First-principles data

Q: What does HSE06 give for a threefold-coordinated As with a dangling bond, bonded to one As, one Ga and one In, near the interface of Al2O3 on the As-terminated In0.5Ga0.5As(001) surface (1.4 Å into the In0.5Ga0.5As from interface 2, the lower As-terminated (001) face of In0.5Ga0.5As against Al2O3, total charge 0, reaction: As• + H2 → As-H + H) (remark: one path at one site in one model; the dangling bond's spin starts on another atom; the released atom ends up bonded, not free; the end is hardly a minimum; not checked against measurements)?
A: The energy change of the reaction (products minus reactants) is 0.48 eV.

Q: What does HSE06 on r2SCAN+rVV10 geometries give for an O-site vacancy at the (010)-plane 180° domain wall in Pca2₁ orthorhombic HfO2 (same tetragonal distortion in both domains, no polar-layer offset, q = +2, defect at nonpolar parent coordinates (0.25, 0.75, 0.25), 3-coordinate O site, 106 Å² of DW per defect, DW motion without O leaving its cation tetrahedron) (remark: not checked against measurements)?
A: The energy barrier for moving the defect-free domain wall over the same wall area is 0.504 eV.

Task: estimate the r2SCAN+rVV10 result for 2,2,6,6-tetramethyl-3,5-heptanedione (enol) adsorbed on β-Si3N4(0001) with 6.0 F and 6.0 NH per nm² (coverage 0.67 per nm², intact).
Answer: adsorbate charge state from Bader charge analysis (net charge, electron gain negative) 0.03 e and adsorption-induced vacuum level shift -0.59 eV

Q: What does LAK on r2SCAN geometries give for an O atom (bonded to 1 In, 1 Ga and 1 Zn; 3.33 Å from the defect) at an O vacancy (charge 0; the missing O was bonded to 2 In and 1 Ga; nearest metals In at 1.6 Å, In at 1.8 Å, In at 2.7 Å, Ga at 2.8 Å and Ga at 3.4 Å) in amorphous mixed oxide of indium, gallium and zinc in the atomic proportions 2:1:1 (remark: such values missed their lab check; a learned potential made the glass)?
A: The oxygen-17 quadrupolar coupling C_Q is 5.28 MHz.

Q: What does HSE06 ΔSCF on r2SCAN+rVV10 geometries give for an Al atom (in C2H6Al; bonded to 2 C, and to 2 O of the surface) of the adsorbed product of the step O-H* + AlMe3 → O-AlMe2* + CH4 on hydroxylated α-Al2O3(0001), with 15.3 bridging OH per nm² (coverage 0.73 per nm²) (remark: its lab check passed, but had no case like this; its calibration, in a metal, may not carry over; the product may have lower forms)?
A: The Al 2p3/2 XPS peak position on a binding-energy scale zeroed at the adsorbate-free surface's vacuum level and calibrated with one measured line is 76.78 eV.

Q: What does ωB97M-V//ωB97X-D3(BJ) give for the gas-phase dissociative ionization e⁻ + FeI(CO)3 → FeI(CO)2⁺ + CO + 2 e⁻ (remark: not checked against measurements; far from the other functionals; a ground state's spin is unsure)?
A: The thermodynamic threshold energy at 0 K is 8.33 eV.

Task: estimate the rev-vdW-DF2//r2SCAN+rVV10 result for the reaction O-SiH(NMe2)2* + H2O → O-SiH(NMe2)(OH)* + HNMe2 (co-reactant's ligand exchange; following O-H* + SiH(NMe2)3 → O-SiH(NMe2)2* + HNMe2; the grafted Si is bonded to one O of the surface) on hydroxylated α-cristobalite SiO2(101) with 4.9 single silanols per nm² (cell cross-section 1.63 nm² parallel to the surface) (remark: r2SCAN+rVV10 missed its lab check on barriers; a higher saddle may lie on the way).
Answer: forward reaction barrier from the adsorbed state 0.88 eV and apparent activation energy (TS relative to the separated reactants) 0.17 eV

Q: What does rev-vdW-DF2 give for CHCCHCHCC adsorbed on Si-terminated PtSi(011) (axes b < a < c) (remark: this method missed its lab check)?
A: The E_f (vs. CH4(g), H2(g)) is 8.49 eV.